Calculated properties

Na2NiO2 (Immm)
functional: HSE06 hybrid DFT
theoretical E_g^dir: 3.55 eV

GaAs, doped with 10^18.33 cm⁻³ Mg, grown at 900 °C with anion share 0.55
functional: VASP (PBEsol with hybrid band edges)
log₁₀ of the hole density in cm⁻³: 18.33
compensating charge density (log10 of the value in cm⁻³): 15.37
solute supersaturation Δμ: -0.294 eV

YMgPb (I4/mmm)
functional: DFT (PBE)
ΔE_f: -0.45 eV atom⁻¹

ThPb4Bi (Cmcm)
functional: r2SCAN+rVV10
total magnetic moment per atom: 0.00 Bohr magnetons per atom

BaNiGe2 (Cmcm), (110) surface, no spin
functional: r2SCAN meta-GGA
work function: 2.33 eV

AcRhSi3 (100) (I4mm)
functional: r2SCAN meta-GGA
work function: 3.66 eV

AcThB2C2 (P2/m)
functional: r2SCAN meta-GGA
total magnetic moment per atom: 0.00 Bohr magnetons per atom

ordered Cu3Ga0.5Al0.5 (111) (Fm-3m)
functional: RPBE
remark: on the Cu3Al side of (111), nearest to Cu
RPBE energy barrier for dissociative chemisorption of H2(g): 0.89 eV
RPBE transition-state energy for H2 dissociation: 0.89 eV

MoS2: monolayer MoS2 with 1 C and 1 H added, and 3 S removed, structure 4b0245
functional: our DFT code (PBEsol)
energy relative to the initial configuration: -0.08 eV

Ac3In (Pm-3m)
functional: r2SCAN+rVV10
ΔE_f: -0.27 eV atom⁻¹

Pt3Al (Pm-3m), (111) surface
functional: DFT (PBE)
surface formation energy: 1.60 J/m²

h-BN with C substituting for B at (0,-1), (0,0) and (1,0) and for N at (-1,-2), (0,-1) and (0,-2)
functional: our DFT code (HSE06)
Huang-Rhys factor S: 2.33
difference dipole moment: 12.4 D
excitation energy of the triplet state: 1.35 eV